formula, space group, functional, calculated band gap [eV]
tetragonal GaAl2Sb3, I-4m2, GLLB-SC, 1.29